DFT results

We ran GGA-PBEsol on KBiSSe (space group Cm) (remark: doubtful) and found that its hole effective mass m_h* harmonically averaged over directions is 1.589 m_e.